First-principles data

According to r²SCAN, Mn2RhCu (Pmm2) has a volume-specific absorption cross-section σ_abs/V of a small sphere in H₂O (400–700 nm) of 11 μm²/μm³ and a volume-specific absorption cross-section σ_abs/V of a small sphere in H₂O (700–1350 nm) of 3.6 μm²/μm³. According to r²SCAN+rVV10, Ag4GeSb3Te8 (No. 166) has a volume-specific absorption cross-section σ_abs/V of a small sphere in H₂O (400–700 nm) of 6.2 μm²/μm³ and a volume-specific absorption cross-section σ_abs/V of a small sphere in H₂O (700–1350 nm) of 2.1 μm²/μm³.